First-principles data

At the RPA@r²SCAN level, orthorhombic Ir2 Pb1 Sn1 (Amm2, no. 38) shows an alloy formation enthalpy from the P63/mmc parent compounds IrSn and IrPb of 10.37 meV atom⁻¹.

According to DFT (PBEsol), rutile-type ruthenium dioxide has an E_f of -1.16 eV/atom. In experiments on RuO2 (P42/mnm), the formation enthalpy is -72.8 kcal/mol (298 K).

At the r2SCAN meta-GGA level, a (010) film of Ti5In (about 12 Å thick, with Nb for the outermost Ti) shows a computed band-gap energy of 0.00 eV.

According to optB88-vdW, a neutral molybdenum vacancy in orthorhombic Mo1 V6 W1 (Amm2, no. 38) (32-atom cell, chemical potentials of the pure elements) (remark: doubtful: it includes the strain energy of another functional's geometry) has an E_form of 3.21 eV.

At the HSE06 hybrid DFT level, a neutral cesium vacancy (5-fold site) in triclinic Cs3 Mn1 O3 (P1, no. 1) (28-atom supercell) shows an average outward relaxation of the first-neighbor shell around the defect of 0.235 Å and a maximum host-atom displacement Δr_max of 0.667 Å.

At the r2SCAN meta-GGA level, a (0 0 1)-oriented orthorhombic Al1 Co6 Fe5 surface (Immm, no. 71) (17.9 Å slab) shows a net magnetization of 2.03 μB/atom.

At the r2SCAN meta-GGA level, a neutral tellurium vacancy in rhombohedral La2 P1 Te1 (R-3m, no. 166) (28-atom cell, chemical potentials of the pure elements) shows an E_form of 4.41 eV.

According to HSE06 hybrid DFT, tetragonal Al2 Se4 Te1 (I4/m, no. 87) has a modulus of rigidity (Hill average) of 19.46 GPa, a polycrystalline Young's modulus (Hill) of 42.81 GPa, a C11 of 43.85 GPa, a C12 of -12.48 GPa, a C13 of 9.66 GPa and a C33 of 82.65 GPa.

At the AM05 level, a silicon-for-gallium substitution (site 1 of 2) in monoclinic Cs3 Ga1 P2 (P21/c, no. 14) (sublattice concentration 1/8) (remark: doubtful: it includes the strain energy of another functional's geometry) shows an energy of substitution of 0.42 eV.

At the HSE06 hybrid DFT level, a (1 1 0)-oriented cubic Ag1 Pd2 Sn1 surface (Fm-3m, no. 225) (9.0 Å slab) shows an E_vac − E_F of 4.68 eV.

According to DFT (PBEsol), a (0 0 1)-oriented cubic As1 Bi1 Pd1 surface (P213, no. 198) (12.7 Å slab) has an E_vac − E_F of 4.37 eV.

According to HSE06 hybrid DFT, a gallium-for-vanadium substitution in tetragonal zircon bismuth vanadate (sublattice concentration 1/6) has a computed largest spacing between adjacent energy levels near the Fermi level of 3.110 eV and a computed energy separation between the highest filled and lowest empty states of 0.000 eV.